DFT results

## amorphous SiO2 with 4.1×10¹⁴ OH/cm², reaction O-H* + HfCpCl3 → O-HfCl3* + CpH (HfCpCl3 = trichloro(cyclopentadienyl)hafnium) at a full inhibitor layer of acetic acid (bound by AcOH + OH* → C2H3O2* + H2O; 3.4 per nm²), less one molecule per cell,, in-plane cell area 1.45 nm², pressure of the gas 10 Pa
transition-state theory on rev-vdW-DF2//r²SCAN+rVV10 results
remark: not checked against measurements; one patch of a glass that a learned potential made; the slab has a lower form; with estimated vibrations
log10(net TOF / s⁻¹) at 150 °C, without competing reactions: -9.7
log10(net TOF / s⁻¹) at 250 °C, without competing reactions: -8.3
log10(net TOF / s⁻¹) at 350 °C, without competing reactions: -7.4

## Ru(0001) (clean surface), reaction Hf(NEtMe)4 → C12H31HfN4* + H* (by C-H scission; Hf(NEtMe)4 = tetrakis(ethylmethylamido)hafnium), in-plane cell area 1.01 nm², pressure of the gas 10 Pa
transition-state theory on r²SCAN+rVV10 results
remark: this method missed its lab check on sticking probabilities; crowded by its periodic images
log10(net TOF / s⁻¹) at 150 °C, without competing reactions: 4.1
log10(net TOF / s⁻¹) at 250 °C, without competing reactions: 4.1
log10(net TOF / s⁻¹) at 350 °C, without competing reactions: 4.0
log10(net TOF / s⁻¹) at 450 °C, without competing reactions: 4.0

## amorphous HfO2 with 6.7 OH per nm², reaction Hf(NMe2)4 → HfC8H24N4(H)* (in which the surface's O-H bond parts, with what it took from the surface in brackets; Hf(NMe2)4 = tetrakis(dimethylamido)hafnium) at a full inhibitor layer of butylamine (bound by BuNH2 + OH* → C4H10N* + H2O; 4.2 per nm²), 1.19 nm² cell, gas at 10 Pa
transition-state theory on rev-vdW-DF2//r²SCAN+rVV10 results
remark: not checked against measurements; a product has no bond to the surface, and might desorb; an unconfirmed saddle; one patch of a glass that a learned potential made; the product can fall back, so it assumes a further step that takes 1 s; with estimated vibrations
log10(net TOF / s⁻¹) at 150 °C, without competing reactions: -27.8
log10(net TOF / s⁻¹) at 250 °C, without competing reactions: -26.5
log10(net TOF / s⁻¹) at 350 °C, without competing reactions: -25.6

## amorphous Si3N4 surface with 4.3 NH2 nm⁻² and 4.3 NH nm⁻², reaction N-H* + Hf(NMe2)4 → N-Hf(NMe2)3* + HNMe2 (Hf(NMe2)4 = tetrakis(dimethylamido)hafnium) at a full inhibitor layer of butyltrihydroxysilane (bound by Si(nBu)(OH)3 + NH2* → SiC4H11O3* + NH3; 3.4 per nm²), less one molecule per cell,, in-plane cell area 1.16 nm², pressure of the gas 10 Pa
transition-state theory on r²SCAN+rVV10 results
remark: not checked against measurements; an unconfirmed saddle; its edge-sharing tetrahedra may be unusually reactive; one patch of a glass that a learned potential made; the reference layer relaxed to a lower form; the separated products may be too high; the slab has a lower form; with estimated vibrations
log10(net TOF / s⁻¹) at 150 °C, without competing reactions: -8.5
log10(net TOF / s⁻¹) at 250 °C, without competing reactions: -8.1
log10(net TOF / s⁻¹) at 350 °C, without competing reactions: -7.9

## Cu(111) (clean surface), reaction HfCl4 → HfCl3* + Cl* at a full inhibitor layer of butyl(dimethylamino)dimethylsilane (bound by SiMe2(nBu)(NMe2) → SiC8H20N* + ½ H2; 1.3 per nm²), less one molecule per cell,, in-plane cell area 1.48 nm², pressure of the gas 10 Pa
transition-state theory on rev-vdW-DF2//r²SCAN+rVV10 results
remark: not checked against measurements; the product can fall back, so it assumes a further step that takes 1 s; with estimated vibrations
log10(net TOF / s⁻¹) at 150 °C, without competing reactions: -1.2
log10(net TOF / s⁻¹) at 250 °C, without competing reactions: -3.2
log10(net TOF / s⁻¹) at 350 °C, without competing reactions: -4.6

## bare W(110), reaction MoCl5 → MoCl4* + Cl* at a full inhibitor layer of CF3COOH (bound by CF3COOH → C2OF3* + O* + ½ H2; 3.4 per nm²), 1.48 nm² cell, gas at 10 Pa
transition-state theory on rev-vdW-DF2//r²SCAN+rVV10 results
remark: not checked against measurements; from a constrained structure, not a true saddle; the product can fall back, so it assumes a further step that takes 1 s; with estimated vibrations
log10(net TOF / s⁻¹) at 250 °C, without competing reactions: -8.7
log10(net TOF / s⁻¹) at 400 °C, without competing reactions: -9.9
log10(net TOF / s⁻¹) at 550 °C, without competing reactions: -10.6

## amorphous MoO3 with 4.1 OH per nm² (a model of molybdenum's native oxide), reaction O-H* + Mo(NMe2)4 → O-Mo(NMe2)3* + HNMe2 (Mo(NMe2)4 = tetrakis(dimethylamido)molybdenum), 1.46 nm² cell, gas at 10 Pa
transition-state theory on rev-vdW-DF2//r²SCAN+rVV10 results
remark: this method missed its lab check on sticking probabilities; a higher saddle may lie on the way; a structure isn't fully relaxed; an unconfirmed saddle; its electronic state is in doubt; one patch of a glass that a learned potential made
log10(net TOF / s⁻¹) at 150 °C, without competing reactions: 2.9
log10(net TOF / s⁻¹) at 250 °C, without competing reactions: 4.0
log10(net TOF / s⁻¹) at 350 °C, without competing reactions: 4.1
log10(net TOF / s⁻¹) at 450 °C, without competing reactions: 4.1

## amorphous Al2O3 with 7.2×10¹⁴ OH/cm², reaction O-H* + Ru(EtCp)2 → O-Ru(EtCp)* + EtCpH (Ru(EtCp)2 = bis(ethylcyclopentadienyl)ruthenium) at a full inhibitor layer of (dimethylamino)trimethylsilane (bound by SiMe3(NMe2) + H* → SiC3H9* + C2H7N; 2.7 per nm²), in-plane cell area 1.11 nm², pressure of the gas 10 Pa
transition-state theory on rev-vdW-DF2//r²SCAN+rVV10 results
remark: not checked against measurements; a higher saddle may lie on the way; from a constrained structure, not a true saddle; one patch of a glass that a learned potential made; the slab has a lower form; with estimated vibrations
log10(net TOF / s⁻¹) at 150 °C, without competing reactions: -38.0
log10(net TOF / s⁻¹) at 250 °C, without competing reactions: -31.2
log10(net TOF / s⁻¹) at 350 °C, without competing reactions: -26.6

## TiN(111), with a full layer of O in the places of the next N, and H on one O in three, reaction O-H* + Ru(chd)(CO)3 → O-Ru(CO)3(chd·H)* (Ru(chd)(CO)3 = tricarbonyl(1,3-cyclohexadiene)ruthenium), 0.93 nm² cell, gas at 10 Pa
transition-state theory on r²SCAN+rVV10 results
remark: this method missed its lab check on sticking probabilities; with estimated vibrations
log10(net TOF / s⁻¹) at 150 °C, without competing reactions: -16.4
log10(net TOF / s⁻¹) at 250 °C, without competing reactions: -13.2
log10(net TOF / s⁻¹) at 350 °C, without competing reactions: -11.0
log10(net TOF / s⁻¹) at 450 °C, without competing reactions: -9.5